Task: estimate the ωB97M-V/SMD//B3LYP-D4 result for the wet chemical oxidation of the Si-Ge bond in SiGe (cluster model Si(SiH3)2(OH)-GeH3) by aqueous H2O2 (with 3 extra water molecules treated explicitly, 1 mol L⁻¹ etchant, oxidation via a multistep mechanism) (remark: this method missed its lab check; ωB97M-V's barriers for Ge and SiGe are far above those from measured etch rates).
Answer: gas-phase electronic part of the Gibbs energy barrier at 25 °C -21.5 kJ/mol, continuum solvation part of the Gibbs energy barrier at 25 °C 55.4 kJ/mol, zero-point part of the Gibbs energy barrier at 25 °C 2.0 kJ/mol, thermal enthalpy part of the Gibbs energy barrier at 25 °C -1.3 kJ/mol and entropic (-TΔS) part of the Gibbs energy barrier at 25 °C 57.5 kJ/mol

Q: What does ωB97M-V/SMD//B3LYP-D4 give for the wet-etch step in which H3PO4 in water breaks the Si–Si bond of the SiH3-SiH3 model of silicon (1 M etchant, +3 explicit H2O, direct reaction, no adduct formed) (remark: this method missed its lab check)?
A: The gas-phase electronic part of the Gibbs energy barrier at 25 °C is 56.0 kJ/mol, the continuum solvation part of the Gibbs energy barrier at 25 °C is 27.5 kJ/mol, the zero-point part of the Gibbs energy barrier at 25 °C is -1.3 kJ/mol, the thermal enthalpy part of the Gibbs energy barrier at 25 °C is -2.1 kJ/mol and the entropic (-TΔS) part of the Gibbs energy barrier at 25 °C is 52.3 kJ/mol.

Task: estimate the ωB97M-V/SMD//B3LYP-D4 result for the aqueous cleavage of the Si-Ge bond of Si(OSiH3)(GeH3)2-GeH3 (a cluster model of SiGe under its native oxide) by F⁻ (3 additional explicit water molecules, 1 M etchant, associative mechanism) (remark: this method missed its lab check; ωB97M-V's barriers for Ge and SiGe are far above those from measured etch rates).
Answer: gas-phase electronic part of the Gibbs energy barrier at 25 °C -78.5 kJ/mol, continuum solvation part of the Gibbs energy barrier at 25 °C 73.0 kJ/mol, zero-point part of the Gibbs energy barrier at 25 °C 8.2 kJ/mol, thermal enthalpy part of the Gibbs energy barrier at 25 °C -2.3 kJ/mol and entropic (-TΔS) part of the Gibbs energy barrier at 25 °C 64.1 kJ/mol

Task: estimate the ωB97M-V/SMD//B3LYP-D4 result for the aqueous B(OH)2-OB(OH)2 + H3PO4 reaction (B–O cleavage, B2O3 cluster model) (3 additional explicit water molecules, 1 M etchant, associative mechanism) (remark: this method missed its lab check).
Answer: gas-phase electronic part of the Gibbs energy barrier at 25 °C -132.7 kJ/mol, continuum solvation part of the Gibbs energy barrier at 25 °C 110.9 kJ/mol, zero-point part of the Gibbs energy barrier at 25 °C 7.8 kJ/mol, thermal enthalpy part of the Gibbs energy barrier at 25 °C -3.8 kJ/mol and entropic (-TΔS) part of the Gibbs energy barrier at 25 °C 63.7 kJ/mol

Q: What does ωB97M-V/SMD//B3LYP-D4 give for the Hf–N hydrolysis step in wet etching of surface-oxidized hafnium nitride by aqueous acid (H3O⁺ on the Hf(OH)3-NH2 cluster) (1 M etchant, +3 explicit H2O, hydrolytic cleavage) (remark: this method missed its lab check; the metal has fewer neighbors than in many solids, so may react far more easily than its film; the metal may hold too few waters; ωB97M-V's barriers on metals are below measured ones)?
A: The gas-phase electronic part of the Gibbs energy barrier at 25 °C is 95.5 kJ/mol, the continuum solvation part of the Gibbs energy barrier at 25 °C is -35.9 kJ/mol, the zero-point part of the Gibbs energy barrier at 25 °C is -6.0 kJ/mol, the thermal enthalpy part of the Gibbs energy barrier at 25 °C is 0.5 kJ/mol and the entropic (-TΔS) part of the Gibbs energy barrier at 25 °C is -1.7 kJ/mol.

Task: estimate the ωB97M-V/SMD//B3LYP-D4 result for the aqueous cleavage of the Si-Br bond of Si(SiH3)3-Br (a cluster model of silicon after a halogen's etch) by water (helped by F⁻) (3 additional explicit water molecules, 1 M etchant, associative mechanism) (remark: this method missed its lab check; rough, as its top isn't a saddle).
Answer: gas-phase electronic part of the Gibbs energy barrier at 25 °C -51.9 kJ/mol, continuum solvation part of the Gibbs energy barrier at 25 °C 19.4 kJ/mol, zero-point part of the Gibbs energy barrier at 25 °C 8.2 kJ/mol, thermal enthalpy part of the Gibbs energy barrier at 25 °C 2.4 kJ/mol and entropic (-TΔS) part of the Gibbs energy barrier at 25 °C 49.5 kJ/mol

Q: What does ωB97M-V/SMD//B3LYP-D4 give for the breaking of the Ge-Si bond in a cluster model of SiGe, GeH2(OH)-SiH3, on reaction with HF2⁻ in the aqueous phase (1 M etchant, +3 explicit H2O, direct reaction, no adduct formed) (remark: this method missed its lab check; ωB97M-V's barriers for Ge and SiGe are far above those from measured etch rates)?
A: The gas-phase electronic part of the Gibbs energy barrier at 25 °C is 8.7 kJ/mol, the continuum solvation part of the Gibbs energy barrier at 25 °C is 81.0 kJ/mol, the zero-point part of the Gibbs energy barrier at 25 °C is 4.1 kJ/mol, the thermal enthalpy part of the Gibbs energy barrier at 25 °C is -0.1 kJ/mol and the entropic (-TΔS) part of the Gibbs energy barrier at 25 °C is 51.2 kJ/mol.

Q: What does ωB97M-V/SMD//B3LYP-D4 give for Si-N bond breaking by H2O in the water-solvated Si(NH2)3-N(CH3)SiH3 cluster model of SiCN (model with 3 extra explicit waters, reacting associatively in pure water) (remark: this method missed its lab check; probably overstates the barrier, as another protonated group would leave first; ωB97M-V's Si-N barriers are far below those from measured etch rates)?
A: The gas-phase electronic part of the Gibbs energy barrier at 25 °C is 41.6 kJ/mol, the continuum solvation part of the Gibbs energy barrier at 25 °C is 38.0 kJ/mol, the zero-point part of the Gibbs energy barrier at 25 °C is 0.3 kJ/mol, the thermal enthalpy part of the Gibbs energy barrier at 25 °C is -6.0 kJ/mol and the entropic (-TΔS) part of the Gibbs energy barrier at 25 °C is 16.5 kJ/mol.

Q: What does ωB97M-V/SMD//B3LYP-D4 give for the aqueous cleavage of the Si-O bond of Si(OH)3-OSn(OH)3 (a cluster model of a silicate of Sn) by water (helped by H3PO4) (3 further explicit waters, etchant at 1 mol/L, associative path) (remark: this method missed its lab check; the metal has fewer neighbors than in many solids, so may react far more easily than its film; the metal may hold too few waters; forms with a further bridge, which can be much lower, were left out)?
A: The gas-phase electronic part of the Gibbs energy barrier at 25 °C is 139.3 kJ/mol, the continuum solvation part of the Gibbs energy barrier at 25 °C is -90.5 kJ/mol, the zero-point part of the Gibbs energy barrier at 25 °C is 6.4 kJ/mol, the thermal enthalpy part of the Gibbs energy barrier at 25 °C is -3.1 kJ/mol and the entropic (-TΔS) part of the Gibbs energy barrier at 25 °C is 7.2 kJ/mol.

Task: estimate the ωB97M-V/SMD//B3LYP-D4 result for the aqueous cleavage of the Ga-N bond of Ga(OH)2(H2O)-NHGa(OH)2(H2O) (a cluster model of GaN) by H2O2 (keeping its O-O bond) (3 extra explicit H2O, [etchant] = 1 M, incoming ligand coordinates to the metal first) (remark: this method missed its lab check; the metal has fewer neighbors than in many solids, so may react far more easily than its film; the metal may hold too few waters; ωB97M-V's barriers on metals are below measured ones; forms with a further bridge, which can be much lower, were left out).
Answer: gas-phase electronic part of the Gibbs energy barrier at 25 °C 46.1 kJ/mol, continuum solvation part of the Gibbs energy barrier at 25 °C 26.1 kJ/mol, zero-point part of the Gibbs energy barrier at 25 °C -5.0 kJ/mol, thermal enthalpy part of the Gibbs energy barrier at 25 °C -0.4 kJ/mol and entropic (-TΔS) part of the Gibbs energy barrier at 25 °C 1.6 kJ/mol

Task: estimate the ωB97M-V/SMD//B3LYP-D4 result for the aqueous scission of the silicon–oxygen bond in Si(OH)3-OSiH3 (a molecular model for SiO2) by H3PO4 in the presence of H3O⁺ (3 additional explicit water molecules, 1 M preassociated etchant, associative pathway) (remark: this method missed its lab check; a lower path may exist).
Answer: gas-phase electronic part of the Gibbs energy barrier at 25 °C 13.8 kJ/mol, continuum solvation part of the Gibbs energy barrier at 25 °C -15.9 kJ/mol, zero-point part of the Gibbs energy barrier at 25 °C 8.6 kJ/mol, thermal enthalpy part of the Gibbs energy barrier at 25 °C -3.6 kJ/mol and entropic (-TΔS) part of the Gibbs energy barrier at 25 °C 64.2 kJ/mol

Q: What does ωB97M-V/SMD//B3LYP-D4 give for the aqueous oxidation of the Ge-Si bond of Ge(OH)3-SiH3 (a cluster model of SiGe) by HO2⁻ (3 further explicit waters, etchant at 1 mol/L, multistep oxidation) (remark: this method missed its lab check; ωB97M-V's barriers for Ge and SiGe are far above those from measured etch rates)?
A: The gas-phase electronic part of the Gibbs energy barrier at 25 °C is 143.5 kJ/mol, the continuum solvation part of the Gibbs energy barrier at 25 °C is -48.1 kJ/mol, the zero-point part of the Gibbs energy barrier at 25 °C is -10.9 kJ/mol, the thermal enthalpy part of the Gibbs energy barrier at 25 °C is 3.6 kJ/mol and the entropic (-TΔS) part of the Gibbs energy barrier at 25 °C is -8.0 kJ/mol.

Q: What does ωB97M-V/SMD//B3LYP-D4 give for acidic Si–O hydrolysis by H3O⁺(aq) in borosilicate glass modeled as the Si(OH)3–OB(OH)2 cluster (3 additional explicit water molecules, 1 M etchant, associative mechanism) (remark: this method missed its lab check; probably too high, as the hydronium must stay beside the bond)?
A: The gas-phase electronic part of the Gibbs energy barrier at 25 °C is -40.7 kJ/mol, the continuum solvation part of the Gibbs energy barrier at 25 °C is 50.5 kJ/mol, the zero-point part of the Gibbs energy barrier at 25 °C is 10.6 kJ/mol, the thermal enthalpy part of the Gibbs energy barrier at 25 °C is -7.1 kJ/mol and the entropic (-TΔS) part of the Gibbs energy barrier at 25 °C is 69.2 kJ/mol.